{"compound": "reaction MoCp2Cl2* → Mo(cyclo[CCHCHCHCH])CpCl2* + H* on Mo(110) precovered with 11.4 O per nm²", "system": "1.75 nm² cell", "method": "r2SCAN+rVV10//rev-vdW-DF2", "remark": "the same calculation in rev-vdW-DF2 missed its lab check on clean surfaces' barriers; the layer has a lower arrangement that the search missed; the layer rearranges into a higher form than its reference, and a lower one may exist; it binds differently on the clean surface", "ΔΔE_TS (covered − clean, each vs. gas phase) [eV]": 1.29}